First-principles data

cubic TiHg₁₂Mg₃S₁₆ (space group I-43m, no. 217) | r²SCAN+rVV10 | heat of formation: -0.52 eV/atom